First-principles data

Q: What does rev-vdW-DF2 give for H diffusion in bulk Cu (remark: the same calculation in r2SCAN missed its lab check)?
A: The activation energy for diffusion (including any defect formation energy) is 0.32 eV.

Q: What does RPBE give for Al diffusion along the Σ13 (31-40)[0001] symmetric tilt grain boundary in hcp Ru (remark: the same calculation in r2SCAN missed its lab check)?
A: The total activation energy for diffusion along [0001] is 2.60 eV, the total activation energy for diffusion along [5-720] is 2.69 eV, the minimum activation energy over directions, referenced to bulk diffusion is -1.83 eV and the Q_gb − Q_v + E_seg (minimum over directions, E_seg < 0 for segregation) is -2.52 eV.

Task: estimate the r2SCAN result for Cl diffusion along the Σ3 (112)[1-10] symmetric tilt grain boundary in fcc Rh (remark: this method missed its lab check).
Answer: total activation energy for diffusion along [1-10] 1.42 eV and total activation energy for diffusion along [11-1] 2.21 eV